* tetragonal NaHg2InTe4 (space group I-42m, No. 121): r2SCAN+rVV10 net magnetic moment μ 0.00 μ_B/atom
* tetragonal RbCuI2 (space group I-4m2, No. 119): r2SCAN net magnetic moment μ 0.00 μ_B/atom
* LiEuAs (space group P63/mmc): r2SCAN net magnetic moment μ 2.33 μ_B/atom
* rhombohedral K2CrSbF6 (space group R-3m, No. 166): r2SCAN+U net magnetic moment μ 0.05 μ_B/atom
* orthorhombic KTaS5 (space group C2221, No. 20): r2SCAN+rVV10 net magnetic moment μ 0.00 μ_B/atom
* monoclinic Si3I6Cl2 (space group C2, No. 5): rev-vdW-DF2 net magnetic moment μ 0.00 μ_B/atom
* orthorhombic Eu2CoGa7 (space group Amm2, No. 38): PBE net magnetic moment μ 0.01 μ_B/atom
* orthorhombic Cs5CuSe3 (space group Pmm2, No. 25): PBE net magnetic moment μ 0.00 μ_B/atom
* orthorhombic ordered GeSe0.5S0.5 (space group Pmc21, No. 26): HSEsol net magnetic moment μ 0.00 μ_B/atom
* cubic Rb2LiLuF6 (space group Fm-3m, No. 225): HSE06 net magnetic moment μ 0.00 μ_B/atom
* trigonal RbCrF3 (space group P3121, No. 152): r2SCAN+U net magnetic moment μ 0.80 μ_B/atom
* monoclinic Na3Mg2SbO6 (space group C2/m, No. 12): r2SCAN net magnetic moment μ 0.00 μ_B/atom
* orthorhombic YNiC2 (space group Amm2, No. 38): r2SCAN net magnetic moment μ 0.00 μ_B/atom
* monoclinic Li5Tm3Mg2N6 (space group C2/m, No. 12): r2SCAN (remark: 4f moments left out) net magnetic moment μ 0.00 μ_B/atom
* GdI2 (space group P2/c): r2SCAN+rVV10 net magnetic moment μ 0.00 μ_B/atom [observed: GdI2 (P63/mmc): saturation moment per atom 2.44 μB (bulk)]
* hexagonal Lu3Hf2Bi3 (space group P63/mcm, No. 193): r2SCAN net magnetic moment μ 0.00 μ_B/atom